monoclinic zirconium(IV) oxide [P2<sub>1</sub>/c], La–Nb complex (La<sub>Zr</sub>–Nb<sub>Zr</sub>), charge -1, spin 1/2, about C1 symmetry, nucleus: Zr with 7 O at 2.06 to 2.27 Å, 3.4 Å from the atom with the most spin by DD-PBE0 on HSE06 geometries (remark: hardly checked against measurements for such a metal; the isotropic part is numerically unsure by about 3 MHz; the isotropic part lacks core polarization) => isotropic ⁹¹Zr hyperfine coupling a -10.9 MHz